crystal & method & remark & bond dissociation energy (BDE) at 0 K [eV] \\
\hline
gas-phase dissociation GeCl3(StBu) → GeCl2(StBu) + Cl & B2GP-PLYP-D3(BJ)//ωB97X-D3(BJ) & not checked against measurements & 3.75 \\